DFT results

SnTeS4 (Pmn21), sheet, 2 layers by LDA => CBM depth below vacuum 5.27 eV
CaLaAgTe3 (P21/m, No. 11), (110)-oriented surface, 7.7 Å film by LDA => CBM depth below vacuum 3.68 eV
Cd2HgS2Te (Imm2), (010) surface, 12.9 Å film by HSE => CBM depth below vacuum 4.17 eV
RbAg3Te2 (C2/m), (110) surface, 13.0 Å film by TM => CBM depth below vacuum 3.13 eV
TlF, thin film exposing the (010) face, about 9 Å thick, with K for the outermost Tl by rMGGAC => CBM depth below vacuum 0.82 eV
CuC2NH2Br, Te_Br defect in a sheet, 16.7% Te by r²SCAN (remark: doubtful) => CBM depth below vacuum 4.23 eV
K2CuVSe4 (Fddd), (100) surface, 6.9 Å film by HISS (remark: doubtful: the run may have ended in a false, metastable or unconverged electronic or spin state) => CBM depth below vacuum 4.17 eV
HgZnS2 (Pmn21, No. 31), (010)-oriented surface, 8.0 Å film by MS1 => CBM depth below vacuum 4.12 eV
Ba2CdSb2 (Cmc21, No. 36), (100)-oriented surface, 7.3 Å film by r²SCAN => CBM depth below vacuum 2.98 eV
In3As2Sb (Cmc21, No. 36), (110)-oriented surface, 4.3 Å film by LDA => CBM depth below vacuum 3.57 eV
ZrRhAs (F-43m, No. 216), (110)-oriented surface, 10.7 Å film by r²SCAN => CBM depth below vacuum 3.75 eV
InSbSe (Cm), sheet, 2 layers by HSE03 (remark: doubtful) => CBM depth below vacuum 3.63 eV
CaCuSb (P63/mmc, No. 194), (11-20)-oriented surface, 8.8 Å film by GAM => CBM depth below vacuum 3.33 eV
ZrTiO4 (I41md, No. 109), (110)-oriented surface, 9.4 Å film by r²SCAN+rVV10 => CBM depth below vacuum 4.34 eV
RbHgTlCl6 (P312, No. 149), (11-20)-oriented surface, 3.4 Å film by GGA-PBEsol => CBM depth below vacuum 4.45 eV
InPbClI2 (Cmcm, No. 63), 2D form, 2 layers by LDA => CBM depth below vacuum 3.58 eV